Calculated properties

FeRuZn6 (Cmcm) was studied in DFT (PBEsol) (remark: not the ground state), where its density equals 8.761 g/cm³, its mean distance to the nearest neighbour equals 2.595 Å, its lattice constant a equals 5.215 Å, its lattice constant b equals 15.34 Å, its lattice constant c equals 5.207 Å and its mean distance from Ru to its 12 nearest neighbours equals 2.644 Å.

Within DFT (r2SCAN), neutral interstitial hydrogen (Hᵢ) in Lu₂Te₃ (Fddd) (40 atoms per supercell) is found to have a largest shift of a host atom of 0.336 Å.

Within DFT (PBEsol), a nitrogen substitutional on oxygen (N_O) (3-fold site) in TiIn₂ZnO₆ (R3) (1 of 24 replaced) is found to have a net spin moment of the cell of 1 μB and a largest spin moment on one atom of 0.527 μB.

A zinc substitutional on indium (Zn_In) (3-fold site) in In₅Ba₃ (P6₃/mmc) (1 of 20 replaced) was studied in DFT (PBEsol), where its density of states within about 0.4 eV of the Fermi level equals 0.557 states/eV per atom.

Within hybrid DFT (HSE06), a manganese substitutional on niobium (Mn_Nb) in Al₃Pd₂Nb (P4/mmm) (1 of 4 replaced) is found to have a density of states within about 0.4 eV of the Fermi level of 0.281 states/eV per atom, a spin polarisation near the Fermi level of -5.27 %, a net spin moment of the cell of 3.298 μB and a largest spin moment on one atom of 4.082 μB.

The (010) surface plane of K₂HSBr (P2₁/m) (t_film = 12.0 Å) was studied in HSE12s, where its ionization potential equals 5.6 eV.

Within hybrid DFT (HSE06), the (100) surface plane of AlFe₅Mn₂ (I4/mmm) (t_film = 3.9 Å) is found to have a density of states within about 0.2 eV of the Fermi level of 0.272 states/eV per atom, a spin polarisation near the Fermi level of 6.06 % and a largest spin moment on one atom of 3.590 μB.

Within SevenNet-0 (machine-learned potential), the (100) surface of V5Ru2Fe (I4/mmm) (6.2 Å film) is found to have a surface energy of 2.4 J/m².

Al₃PtCo₂ (P4/mmm) was studied in mBEEF, where its density of states within about 0.2 eV of the Fermi level equals 0.269 states/eV per atom.

Within hybrid DFT (HSE06), a strontium substitutional on yttrium (Sr_Y) (site 2 of 3) in B-type Y₂O₃ (1 of 12 replaced) is found to have a calculated widest gap near the Fermi level of 3.734 eV, a calculated gap between filled and empty levels of 1.758 eV, a net spin moment of the cell of 1 μB and a largest spin moment on one atom of 0.542 μB. Experimentally, undoped Y2O3 (cubic, Ia-3) has a band gap of 5.6 eV.

A gallium substitutional on germanium (Ga_Ge) in PbLi₂GeCl₆ (R3) (1 of 4 replaced) was studied in hybrid DFT (HSE06) (remark: doubtful), where its calculated widest gap near the Fermi level equals 1.651 eV.

Within DFT (PBEsol), Cl substituting for O in cubic BaFeO3 (Pm-3m) (1 in 24) (remark: doubtful) is found to have a substitution energy of 1.8 eV.

Within hybrid DFT (HSE06), Ag₃Pd (Pmmn) (remark: doubtful: it includes the strain energy of another functional's geometry) is found to have an energy of formation of -0.1 eV per atom.

CuRh₉Mn₂ (P4/mmm) was studied in DFT (PBEsol), where its density of states within about 0.4 eV of the Fermi level equals 1.228 states/eV per atom, its spin polarisation near the Fermi level equals 27.67 % and its largest spin moment on one atom equals 2.449 μB.

Within GAM, a zirconium substitutional on strontium (Zr_Sr) in Ga₃Pd₂Sr (P6/mmm) (doped with 16.7% zirconium) is found to have a density of states within about 0.4 eV of the Fermi level of 0.461 states/eV per atom.

Neutral bismuth on the lanthanum site (Bi_La) in BiNiLaBaO₆ (Cm) (40-atom cell, μ_i = μ_i(pure element)) was studied in r²SCAN+SOC, where its defect formation energy equals 6.8 eV.